Calculated properties

Ni₃In in P6₃/mmc, no. 194, Si-on-In substitution, site fraction 1/6 by DFT-PBEsol => density of states within about 0.4 eV of the Fermi level 1.170 states/eV per atom, spin polarisation near the Fermi level -11.52 %, largest spin moment on one atom 0.116 μB
Hf₃Te in P1, no. 1 by HSE12s => density of states within about 0.4 eV of the Fermi level 0.509 states/eV per atom
Ti2TaRuAl4 in Pmm2, neutral Ti-on-Ta antisite, 32-atom cell by TASK => density of states within about 0.4 eV of the Fermi level 0.577 states/eV per atom
ordered Zr₀.₅Ti₀.₅TaN₂ in Pmm2, no. 25 by MS-PBEl => density of states within about 0.4 eV of the Fermi level 0.358 states/eV per atom
CoPd₇ in Fm3̄m, no. 225, neutral H interstitial, 32-atom supercell by DFT-PBEsol => density of states within about 0.4 eV of the Fermi level 1.402 states/eV per atom, spin polarisation near the Fermi level -40.16 %, net spin moment of the cell 18.16 μB, largest spin moment on one atom 2.192 μB
In2Ga2STe3 in R3m, neutral Ga-on-Te antisite (next to 6 Ga), 32-atom cell by DFT (LDA) => density of states within about 0.4 eV of the Fermi level 0.368 states/eV per atom
La₃Au₂Ag₃ in P31m, no. 157, Li-on-Au substitution, site fraction 1/6 by DFT-HSE06 => density of states within about 0.4 eV of the Fermi level 0.652 states/eV per atom
Fe₂Pt₃Ni₃ in I4₁22, no. 98, neutral Fe on the Pt site (next to 4 Fe, 4 Ni and 4 Pt), 32-atom supercell by DFT-r2SCAN => density of states within about 0.4 eV of the Fermi level 0.625 states/eV per atom, spin polarisation near the Fermi level -57.42 %, net spin moment of the cell 43.56 μB, largest spin moment on one atom 3.417 μB
LaFeIn₅ in P4/mmm, no. 123, Mg-on-In substitution (12-fold site), site fraction 1/20 by DFT-PBEsol (remark: not the ground state) => density of states within about 0.4 eV of the Fermi level 0.699 states/eV per atom, spin polarisation near the Fermi level -44.20 %, net spin moment of the cell 5.114 μB, largest spin moment on one atom 1.669 μB
ordered Sr₀.₃₇₅Ca₀.₆₂₅ in Cmmm, no. 65, La-on-Ca substitution (site 2 of 3), site fraction 1/20 by DFT-r2SCAN => density of states within about 0.4 eV of the Fermi level 1.193 states/eV per atom
Ca₅In in P4/mmm, no. 123, neutral Ca vacancy (site 2 of 3), 24-atom supercell by DFT-HSE06 => density of states within about 0.4 eV of the Fermi level 0.733 states/eV per atom
Zr₂TaVGe₂ in Immm, no. 71 by DFT (LDA) => density of states within about 0.4 eV of the Fermi level 0.567 states/eV per atom